Calculated properties

Calculations on AlFe (No. 74) with PET-OMat-S (machine-learned potential) yield a wavenumber of the lowest-lying optical phonon at the Brillouin zone centre (negative if imaginary) of 159.9 cm⁻¹.
Calculations on YCd2SbO6 (No. 146) with MACE-MPA-0 (machine-learned potential) yield a wavenumber of the lowest-lying optical phonon at the Brillouin zone centre (negative if imaginary) of 80.34 cm⁻¹.